## Sc₄AuNi₂Zn (No. 166)
hybrid DFT (HSE06) results
density of states within about 0.2 eV of the Fermi level: 0.586 states/eV per atom

## Co₄Fe₃Ni (No. 115)
DFT-PBEsol results
density of states within about 0.2 eV of the Fermi level: 1.046 states/eV per atom
spin polarisation near the Fermi level: -56.07 %
largest spin moment on one atom: 2.510 μB
orbital moment of the most magnetic element: 0.053 μB

## CoCuAl (No. 107), under uniaxial strain of +0.75% in the [100] direction
OFR2 results
density of states within about 0.2 eV of the Fermi level: 0.461 states/eV per atom
mean Fermi velocity: 4.058 10⁵ m/s

## La₂Ni₃ (No. 64), under uniaxial strain of +2% in the [001] direction
DFT (LDA) results
density of states within about 0.2 eV of the Fermi level: 0.839 states/eV per atom
energy relative to the unstrained cell: 1.029 meV/atom
uniaxial stress, positive in tension: 0.922 GPa

## Cr₂Hf₂C₃ (No. 160), (101̄0) plane strained biaxially by -1%
TASK results
remark: doubtful: the average over energy may be far from the value at the Fermi level itself, and can even change the other way
density of states within about 0.2 eV of the Fermi level: 0.213 states/eV per atom

## MoAs₂ (No. 12), (001) plane strained biaxially by +3.6%
hybrid DFT (HSE06) results
density of states within about 0.2 eV of the Fermi level: 0.325 states/eV per atom

## Hf₆CoSe₂ (No. 189), under uniaxial strain of +1.6% in the [11̄00] direction
OFR2 results
density of states within about 0.2 eV of the Fermi level: 0.521 states/eV per atom

## Co₂NiPd₃ (No. 156), using the Co₂NiCu₃ cell parameters
TPSS results
density of states within about 0.2 eV of the Fermi level: 0.928 states/eV per atom
spin polarisation near the Fermi level: -63.31 %
largest spin moment on one atom: 1.897 μB

## Co₂PtNi (No. 38)
DFT (LDA) results
remark: doubtful: the average over energy may be far from the value at the Fermi level itself, and can even change the other way
density of states within about 0.2 eV of the Fermi level: 1.067 states/eV per atom
spin polarisation near the Fermi level: -64.54 %

## Tl₂PBi (No. 122), +4.5% shear, axes [001] and [110]
DFT-PBEsol results
density of states within about 0.2 eV of the Fermi level: 0.143 states/eV per atom
energy relative to the unstrained cell: 4.110 meV/atom
shear stress: 0.851 GPa

## Pd₃Al (No. 194)
r2SCAN+rVV10 results
density of states within about 0.2 eV of the Fermi level: 0.732 states/eV per atom

## ZnN (No. 216), using the CoN cell parameters
optB88-vdW results
density of states within about 0.2 eV of the Fermi level: 0.625 states/eV per atom
mean Fermi velocity: 5.327 10⁵ m/s

## VFeNi2 (P4/mmm)
PBEsol+SOC results
remark: doubtful
density of states within about 0.2 eV of the Fermi level: 0.802 states/eV per atom
largest spin moment on one atom: 1.460 μB
largest orbital moment on one atom, in size: 0.046 μB

## VPt₄Si₅ (No. 156)
SCAN+rVV10 results
density of states within about 0.2 eV of the Fermi level: 0.318 states/eV per atom

## La₆InGe₂ (No. 189)
vdW-DF3-opt1 results
density of states within about 0.2 eV of the Fermi level: 1.172 states/eV per atom

## Sc₃CoCd (No. 194)
DFT-PBEsol results
density of states within about 0.2 eV of the Fermi level: 1.217 states/eV per atom

## Ti3Sb (Pm-3n), -1.6% biaxial strain in the (001) plane
DFT (r2SCAN) results
density of states within about 0.2 eV of the Fermi level: 1.562 states/eV per atom
energy relative to the unstrained cell: 7.704 meV/atom
mean in-plane stress, positive in tension: -4.230 GPa

## AgCuNiSn (No. 47), using the AgCuPdSn cell parameters
DFT-PBEsol results
density of states within about 0.2 eV of the Fermi level: 0.513 states/eV per atom
mean Fermi velocity: 6.334 10⁵ m/s
largest spin moment on one atom: 0.000 μB

## Ag₂Cu₇ (No. 162), using the Ni₂Cu₇ cell parameters
BLYP results
density of states within about 0.2 eV of the Fermi level: 0.248 states/eV per atom

## Hf₂IrRhPd₂Ga₂ (No. 115)
DFT-PBEsol results
density of states within about 0.2 eV of the Fermi level: 0.601 states/eV per atom

## CoNi5Ir (I4mm)
DFT-PBEsol results
density of states within about 0.2 eV of the Fermi level: 1.542 states/eV per atom
spin polarisation near the Fermi level: -53.97 %
largest spin moment on one atom: 1.722 μB

## PdCuAsO (P4/nmm), +1.5% biaxial strain in the (001) plane, other dimensions held
DFT (LDA) results
density of states within about 0.2 eV of the Fermi level: 0.529 states/eV per atom

## CaRhFeGe₂ (No. 119)
DFT (r2SCAN) results
density of states within about 0.2 eV of the Fermi level: 0.643 states/eV per atom
spin polarisation near the Fermi level: -20.73 %
largest spin moment on one atom: 2.702 μB

## Fe2P-type Pd₂Si, +2% biaxial strain in (101̄0), no Poisson relaxation
rev-vdW-DF2 results
density of states within about 0.2 eV of the Fermi level: 0.226 states/eV per atom